crystal & functional & remark & result \\
\hline
chlorine occupying one sulfur site in a single layer of 2H-MoS2 in vacuum with both in-plane lattice constants expanded by 2% & r2SCAN+rVV10 & not checked against measurements & charge-neutral formation energy with respect to Cl2 gas and α-sulfur 0.87 eV \\
W-site Na in free-standing 2H-WSe2 single layer & rev-vdW-DF2 & a lower bound, as the guest's own compounds aren't counted; not checked against measurements & formation energy of the neutral defect, W-rich, relative to body-centred cubic Na 3.87 eV; formation energy of the neutral defect, Se-rich, relative to body-centred cubic Na 2.39 eV \\